Computed values

PBE run on trigonal Ga2NP in P3m1, No. 156 finished: density of states within about 0.4 eV of the Fermi level = 0.075 states/eV per atom